Simulation summary

DFT-r2SCAN gives triclinic N2 Ta1 Ti2 (space group P-1, triclinic) a volume of 11.5 Å³ per atom.